DFT results

- monoclinic Au3CuSn4 (space group P2/m): PET-OMat-S (machine-learned potential) ΔEf -0.16 eV per atom
- Pb3ZrTi2O9 (space group Cmmm): DFT (LDA) ΔEf -2.71 eV per atom